{"compound": "rhombohedral zinc aluminum selenide", "space_group": "R-3m", "method": "r2SCAN+D4", "hole mass (harmonic mean over directions) [m_e]": 0.694}
{"compound": "triclinic C4H5N3O2", "space_group": "P1", "system": "P = 2 GPa", "method": "rVV10", "hole mass (harmonic mean over directions) [m_e]": 1.333}
{"compound": "monoclinic Ge4SeTe3", "space_group": "Pm", "system": "+1.6% [100] uniaxial strain", "method": "rev-vdW-DF2", "remark": "doubtful: the gap is so narrow that the bands may be inverted", "hole mass (harmonic mean over directions) [m_e]": 0.117}
{"compound": "triclinic C18H10Cl2O2S2", "space_group": "P-1", "system": "P = 4 GPa", "method": "rVV10", "remark": "doubtful: the cell isn't fully relaxed", "hole mass (harmonic mean over directions) [m_e]": 2.752}
{"compound": "triclinic C8H12O4", "space_group": "P-1", "method": "r2SCAN+D3(BJ)", "remark": "doubtful", "hole mass (harmonic mean over directions) [m_e]": 2.445}
{"compound": "monoclinic CaSnSb2O8", "space_group": "C2/m", "method": "GGA-PBEsol", "remark": "doubtful: it relaxed to a cell whose proportions differ from the given one's by over 8%", "hole mass (harmonic mean over directions) [m_e]": 1.610, "shear modulus (Hill average) [GPa]": 77.10, "Young's modulus (Hill average) [GPa]": 199.9, "Poisson's ratio (Hill average)": 0.296, "longitudinal speed of sound in a polycrystal [km/s]": 6.751}
{"compound": "HgF2", "space_group": "Pnma", "method": "LDA", "remark": "doubtful", "hole mass (harmonic mean over directions) [m_e]": 4.410}
{"compound": "K2Cu2STe", "space_group": "Amm2", "system": "on the lattice of Rb2Cu2STe", "method": "MGGAC", "remark": "doubtful", "hole mass (harmonic mean over directions) [m_e]": 0.718}
{"compound": "A-type yttrium oxide", "system": "uniaxial ε_[11-20] = -3%, ε_⊥ = 0", "method": "GGA-PBEsol", "hole mass (harmonic mean over directions) [m_e]": 0.858, "energy relative to the unstrained cell [meV/atom]": 10.56, "uniaxial stress, positive in tension [GPa]": -8.526}
{"compound": "monoclinic Mg4CdHgS6", "space_group": "P2/m", "method": "r²SCAN", "hole mass (harmonic mean over directions) [m_e]": 0.639}
{"compound": "tetragonal B2AsP", "space_group": "P-4m2", "method": "rMGGAC", "hole mass (harmonic mean over directions) [m_e]": 0.262}
{"compound": "monoclinic SrBaO4", "space_group": "C2/m", "method": "HLE17", "remark": "doubtful", "hole mass (harmonic mean over directions) [m_e]": 3.728}
{"compound": "Ca3Mg2Cu2P4", "space_group": "P-3m1", "method": "GGA-PBEsol", "remark": "doubtful: the gap is so narrow that the bands may be inverted", "hole mass (harmonic mean over directions) [m_e]": 0.199}
{"compound": "orthorhombic ZnAg2SnS4", "space_group": "I222", "method": "GGA-PBEsol", "hole mass (harmonic mean over directions) [m_e]": 0.428}
{"compound": "trigonal LaPtSbO6", "space_group": "P312", "method": "SCAN", "remark": "doubtful", "hole mass (harmonic mean over directions) [m_e]": 2.163}
{"compound": "rhombohedral LaAlO3", "space_group": "R-3c", "method": "LDA", "remark": "doubtful", "hole mass (harmonic mean over directions) [m_e]": 1.616}
{"compound": "C14H14NiO16", "space_group": "P-1", "method": "r2SCAN+rVV10", "remark": "doubtful", "hole mass (harmonic mean over directions) [m_e]": 8.125}
{"compound": "SrPbBi4O8", "space_group": "Cm", "method": "r2SCAN+D3(BJ)", "remark": "doubtful", "hole mass (harmonic mean over directions) [m_e]": 2.350}
{"compound": "Rb2GeBr2I2", "space_group": "I4/mmm", "method": "LAK", "hole mass (harmonic mean over directions) [m_e]": 0.209}
{"compound": "tetragonal Na2TlPTe4", "space_group": "I-42m", "method": "optPBE-vdW", "hole mass (harmonic mean over directions) [m_e]": 0.705}
{"compound": "cubic Na3TeF", "space_group": "Pm-3m", "system": "+1.5% isotropic strain within the (001) plane", "method": "r²SCAN", "hole mass (harmonic mean over directions) [m_e]": 0.813, "energy relative to the unstrained cell [meV/atom]": 2.638, "mean in-plane stress, positive in tension [GPa]": 1.111}
{"compound": "CB4Cl6O", "space_group": "R3m", "system": "at 1 GPa", "method": "r2SCAN+D3(BJ)", "remark": "doubtful", "hole mass (harmonic mean over directions) [m_e]": 5.754}
{"compound": "Rb4BeAsP", "space_group": "R3m", "method": "GGA-PBEsol", "hole mass (harmonic mean over directions) [m_e]": 1.664}
{"compound": "rhombohedral Ge5Si2", "space_group": "R3m", "system": "P = 6 GPa", "method": "GGA-PBEsol", "remark": "doubtful: the gap is so narrow that the bands may be inverted", "hole mass (harmonic mean over directions) [m_e]": 0.117}
{"compound": "rhombohedral MgCdHg2Te4", "space_group": "R3m", "method": "HLE17", "hole mass (harmonic mean over directions) [m_e]": 0.147}
{"compound": "triclinic C18H12P4", "space_group": "P-1", "method": "r2SCAN+D3(BJ)", "remark": "doubtful", "hole mass (harmonic mean over directions) [m_e]": 2.716}
{"compound": "monoclinic Al2SSe2", "space_group": "Cc", "system": "-1% [001] uniaxial strain", "method": "r²SCAN", "hole mass (harmonic mean over directions) [m_e]": 1.471, "energy relative to the unstrained cell [meV/atom]": 0.595, "uniaxial stress, positive in tension [GPa]": -0.755}
{"compound": "rhombohedral COTe", "space_group": "R3m", "method": "rVV10", "hole mass (harmonic mean over directions) [m_e]": 1.407, "shear modulus (Hill average) [GPa]": 5.03, "Young's modulus (Hill average) [GPa]": 12.72, "elastic constant C11 [GPa]": 12.66, "elastic constant C12 [GPa]": 5.00}
{"compound": "PbZn7S7Se", "space_group": "P3m1", "method": "GGA-PBEsol", "hole mass (harmonic mean over directions) [m_e]": 0.541, "median energy of the optical transitions [eV]": 5.333}
{"compound": "cubic Sc2Hf2O7", "space_group": "Fd-3m", "method": "GGA-PBEsol", "remark": "doubtful", "hole mass (harmonic mean over directions) [m_e]": 0.779}
{"compound": "orthorhombic CH4N2O", "space_group": "Pnma", "method": "rVV10", "hole mass (harmonic mean over directions) [m_e]": 3.623}
{"compound": "PbTiAs2O8", "space_group": "P-3", "method": "TASK", "hole mass (harmonic mean over directions) [m_e]": 2.784, "median energy of the optical transitions [eV]": 7.998}